Calculated properties

Crystal & System & Theory & Remark & Initial-state indium 1s core-electron binding energy minus its mean value in the film without defects [eV] & Initial-state In 1s core-level binding energy shift relative to the same atom in the defect-free structure [eV] \\
\hline
amorphous InGaZnO4 (cooled at 270 K/ps) & In atom (bonded to 5 O; 2.72 Å from the defect) at interstitial H (charge -1; as H on metal; nearest metals Zn at 1.6 Å, Zn at 1.8 Å, In at 2.7 Å, Zn at 3.2 Å and Zn at 3.6 Å) & r²SCAN & not checked against measurements; a learned potential made the glass; the structure isn't a minimum in HSE06; usually not the lowest form at this charge; without the cell's charged background, about 0.2 eV higher per unit of positive charge; with the core hole its sign may differ & -0.15 & -0.21 \\